r2SCAN+rVV10 run on (0001) surface of β-Si₃N₄ with NH₂ and NH coverages of 6.0 and 6.0 nm⁻², C atom (in C4H12NSi; bonded to N and 3 C) of the adsorbed product of the step N-H* + SiH2(NHtBu)2 → N-SiH2(NHtBu)* + tBuNH2, adsorbed at a surface density of 0.67 × 10¹⁴ per cm² (remark: the product may have lower forms) finished: bond length C-N = 1.47 Å, bond length C-C = 1.53 Å, height above the adsorbate-free surface's top heavy atom = 3.5 Å